Within AM05, LaTi2Rh2 (I4/mmm) is found to have a density of states within about 0.2 eV of the Fermi energy of 0.947 states/eV per atom.